Cu (111), bare, reaction Ru(EtCp)2 → C14H17Ru* + H* (by C-H scission; Ru(EtCp)2 = bis(ethylcyclopentadienyl)ruthenium) at a full inhibitor layer of p-toluidine (bound by toluidine → C7H8N* + ½ H2; 4.0 per nm²), cell footprint 1.48 nm², gas pressure set to 10 Pa by transition-state theory on rev-vdW-DF2//r²SCAN+rVV10 (remark: not checked against measurements; assumes that the H is carried off; with estimated vibrations) → log10 of the net rate per site in s⁻¹, ignoring competing reactions (150 °C) -24.4, log10 of the net rate per site in s⁻¹, ignoring competing reactions (250 °C) -19.9, log10 of the net rate per site in s⁻¹, ignoring competing reactions (350 °C) -16.7
Mo (110), bare, reaction [O]* + MoO2Cl2 → Cl* + [O]MoO2Cl* at a full inhibitor layer of butanoic acid (bound by nPrCOOH → C4H7O* + O* + ½ H2; 3.9 per nm²), 1.54 nm² surface unit cell by optB88-vdW//r²SCAN+rVV10 (remark: not checked against measurements; what leaves is a radical) → reaction energy (from the separated reactants to the separated products) 3.24 eV
Ru (0001), bare, dimethylbis(methylcyclopentadienyl)hafnium adsorbed on a full inhibitor layer of (dimethylamino)trimethylsilane (bound by SiMe3(NMe2) → SiC5H14N* + ½ H2; 1.9 per nm²), 1.57 nm² surface unit cell by transition-state theory on r²SCAN+rVV10 (remark: not checked against measurements; with estimated vibrations) → Arrhenius activation energy of molecular desorption (250 °C) 0.64 eV, log10 of the prefactor of molecular desorption in s⁻¹ (250 °C) 18.4, log10 of the rate constant of molecular desorption in s⁻¹ (150 °C) 10.8, log10 of the rate constant of molecular desorption in s⁻¹ (250 °C) 12.2
amorphous HfO2 with 6.7 OH per nm², reaction O-H* + Hf(NMe2)4 → O-Hf(NMe2)3* + HNMe2 (Hf(NMe2)4 = tetrakis(dimethylamido)hafnium) at a full inhibitor layer of p-toluidine (bound by toluidine + OH* → C7H8N* + H2O; 4.2 per nm²), less one molecule per cell,, 1.19 nm² cell, gas at 10 Pa by transition-state theory on rev-vdW-DF2//r²SCAN+rVV10 (remark: not checked against measurements; from a constrained structure, not a true saddle; one patch of a glass that a learned potential made; with estimated vibrations) → log10 of the net rate per site in s⁻¹, ignoring competing reactions (150 °C) -33.4, log10 of the net rate per site in s⁻¹, ignoring competing reactions (250 °C) -28.0, log10 of the net rate per site in s⁻¹, ignoring competing reactions (350 °C) -24.4
bare TiN(100) slab, reaction [C3H4F3S]* + Ru(EtCp)2 → EtCp* + [C3H4F3S]Ru(EtCp) (Ru(EtCp)2 = bis(ethylcyclopentadienyl)ruthenium) at a full inhibitor layer of CF3C2H4SH (bound by CF3C2H4SH → C3H4SF3* + ½ H2; 5.6 per nm²), cell footprint 1.78 nm², gas pressure set to 10 Pa by transition-state theory on optB88-vdW//r²SCAN+rVV10 (remark: not checked against measurements; from a constrained structure, not a true saddle; with estimated vibrations) → log10 of the rate constant of the reaction from the adsorbed state in s⁻¹ (250 °C) -107.1
a-Si3N4 slab terminated by NH2 (4.3 nm⁻²) and NH (4.3 nm⁻²), reaction Ru(acac)2(CO)2 → RuC12H14O6* (in which the surface's Si-N bond parts; Ru(acac)2(CO)2 = bis(acetylacetonato)dicarbonylruthenium), cell footprint 2.33 nm², gas pressure set to 10 Pa by transition-state theory on rev-vdW-DF2//r²SCAN+rVV10 (remark: this method missed its lab check on sticking probabilities; its edge-sharing tetrahedra may be unusually reactive; one patch of a glass that a learned potential made; the product can fall back, so it assumes a further step that takes 1 s; the slab has a lower form) → log10 of the net rate per site in s⁻¹, ignoring competing reactions (150 °C) -11.3, log10 of the net rate per site in s⁻¹, ignoring competing reactions (250 °C) -11.2, log10 of the net rate per site in s⁻¹, ignoring competing reactions (350 °C) -12.0, log10 of the net rate per site in s⁻¹, ignoring competing reactions (450 °C) -12.6
amorphous Al2O3 surface with an OH density of 7.2 nm⁻², reaction O-H* + MoO2Cl2 → O-MoO2Cl* + HCl at a full inhibitor layer of octylphosphonic acid (bound by OctPO3H2 → OctPO3H2*; 4.5 per nm²), cell footprint 1.11 nm², gas pressure set to 10 Pa by transition-state theory on rev-vdW-DF2//r²SCAN+rVV10 (remark: not checked against measurements; an unconfirmed saddle; one patch of a glass that a learned potential made; the reference layer relaxed to a lower form; the slab has a lower form; with estimated vibrations) → log10 of the rate constant of the reaction from the adsorbed state in s⁻¹ (400 °C) -5.7
bare TiC(100) slab, tricarbonyl(2,3-dimethylbutadiene)ruthenium adsorbed, 1.21 nm² surface unit cell by r²SCAN+rVV10 → shortest distance from the molecule's C to the surface's C 1.41 Å, shortest distance from the molecule's O to the surface's Ti 2.11 Å, shortest distance from the molecule's C to the surface's Ti 2.31 Å, elongation of the molecule's most stretched C-O bond on adsorption 12 %, net Bader charge of the adsorbed molecule -1.00 e
Mo native oxide, modeled as a-MoO3 with 4.1 OH/nm², reaction C2H5O* + H2 → EtOH + H* at a full inhibitor layer of ethanol (bound by EtOH + OH* → C2H5O* + H2O; 3.4 per nm²), cell footprint 1.46 nm², gas pressure set to 10 Pa by transition-state theory on rev-vdW-DF2//r²SCAN+rVV10 (remark: r2SCAN+rVV10 missed its lab check on layers' densities and losses; one patch of a glass that a learned potential made) → Arrhenius activation energy of the reaction from the adsorbed state (250 °C) 1.51 eV, log10 of the rate constant of the reaction from the adsorbed state in s⁻¹ (250 °C) -3.7, log10 of the reaction probability per collision (250 °C) -17.4
Si(100)-(2×1), with one H on each dimer atom, reaction Si-H* + MoO2(acac)2 → Si-MoO2(acac)* + Hacac (MoO2(acac)2 = bis(acetylacetonato)dioxomolybdenum), 2.36 nm² cell by r²SCAN+rVV10 (remark: not checked against measurements) → reaction energy (from the separated reactants to the adsorbed products) 0.41 eV, reaction energy (from the separated reactants to the separated products) 1.10 eV, desorption energy of the gaseous product 0.69 eV
Rh (111), bare, bis(ethylcyclopentadienyl)ruthenium adsorbed, 0.99 nm² surface unit cell by r²SCAN+rVV10 (remark: crowded by its periodic images; r2SCAN+rVV10's magnetism here may be an artefact; the adsorbed molecule has a nearly broken bond) → change in the cell's dipole moment on adsorption (positive if its positive end points outward) 0.92 e Å, change in work function on adsorption -1.69 eV, zero-point correction to the adsorption energy -0.15 eV, harmonic entropy of adsorption (250 °C, 1 bar) -202 J/(mol K)
W(110) with a (2×1) overlayer of 0.5 ML O in threefold hollow sites, reaction Ru(tmm)(CO)3 → Ru(tmm)(CO)2* + CO* (Ru(tmm)(CO)3 = tricarbonyl(trimethylenemethane)ruthenium) at a full inhibitor layer of aniline (bound by aniline → C6H6N* + ½ H2; 3.5 per nm²), 1.70 nm² surface unit cell by rev-vdW-DF2//r²SCAN+rVV10 (remark: not checked against measurements; from a constrained structure, not a true saddle) → transition-state energy (relative to the separated reactants) 3.66 eV, activation barrier (from the adsorbed state) 4.03 eV, shift of the transition-state energy by the inhibitor (inhibited less uninhibited surface, each at its best site) 4.22 eV
bare NiAl(110) slab, reaction MoCl5 → MoCl4* + Cl* at a full inhibitor layer of butanethiol (bound by BuSH → C4H9S* + ½ H2; 6.5 per nm²), less one molecule per cell,, 0.92 nm² surface unit cell by r²SCAN+rVV10 (remark: not checked against measurements; from a constrained structure, not a true saddle; the inhibitors move aside, over an unknown barrier; the reference layer relaxed to a lower form; the top may be a constrained point on the way into the layer) → transition-state energy (relative to the separated reactants) 0.12 eV
amorphous SiO2 with 4.1 OH per nm², bis(ethylcyclopentadienyl)ruthenium adsorbed on a full inhibitor layer of (dimethylamino)dimethyl(octyl)silane (bound by SiMe2(nOct)(NMe2) + H* → SiC10H23* + C2H7N; 2.8 per nm²), 1.45 nm² cell by transition-state theory on r²SCAN+rVV10 (remark: not checked against measurements; one patch of a glass that a learned potential made; the slab has a lower form; with estimated vibrations) → Arrhenius activation energy of molecular desorption (250 °C) 0.96 eV, log10 of the prefactor of molecular desorption in s⁻¹ (250 °C) 18.2, log10 of the rate constant of molecular desorption in s⁻¹ (150 °C) 6.7, log10 of the rate constant of molecular desorption in s⁻¹ (250 °C) 9.0, log10 of the rate constant of molecular desorption in s⁻¹ (350 °C) 10.4
amorphous Si2N2O with surface coverages of 1.7 nm⁻² for NH2, 3.4 nm⁻² for OH and 3.4 nm⁻² for NH, bis(ethylcyclopentadienyl)ruthenium adsorbed on a full inhibitor layer of (dimethylamino)trimethylsilane (bound by SiMe3(NMe2) + H* → SiC3H9* + C2H7N; 2.5 per nm²), less one molecule per cell,, 1.18 nm² surface unit cell by rev-vdW-DF2//r²SCAN+rVV10 (remark: not checked against measurements; one patch of a glass that a learned potential made; the slab has a lower form) → molecular adsorption energy (negative if bound) -0.64 eV
bare c-TaN(100) (distorted), MoO2Cl2 adsorbed on a full inhibitor layer of (dimethylamino)trimethylsilane (bound by SiMe3(NMe2) → SiC5H14N* + ½ H2; 1.9 per nm²), cell footprint 1.54 nm², gas pressure set to 10 Pa by transition-state theory on rev-vdW-DF2//r²SCAN+rVV10 (remark: not checked against measurements; its electronic state is in doubt; the ideal slab's distortion is peculiar to this cell; with estimated vibrations) → log10 of the equilibrium fractional coverage by the intact molecule, ignoring reactions (400 °C) 0.0
clean NiSi(010) facet (space group No. 62 in the Pnma setting, shortest lattice vector b), bis(ethylcyclopentadienyl)ruthenium adsorbed on a full inhibitor layer of butanethiol (bound by BuSH → C4H9S* + H*; 4.4 per nm²), less one molecule per cell,, 1.13 nm² surface unit cell by optB88-vdW//r²SCAN+rVV10 (remark: not checked against measurements; a better pose may have been missed; the reference layer relaxed to a lower form; the slab has a lower form) → molecular adsorption energy (negative if bound) -0.85 eV
H-terminated Si0.5Ge0.5(100)-(2×1) (one H per dimer atom), reaction Ge-H* + MoF6 → Ge-F* + MoHF5, 1.22 nm² surface unit cell by optB88-vdW//r²SCAN+rVV10 (remark: r2SCAN+rVV10 missed its lab check on barriers; a higher saddle may lie on the way; an electron probably moves on adsorption; one random arrangement of the alloy; the path was followed in a higher electronic state) → activation barrier (from the adsorbed state) 1.02 eV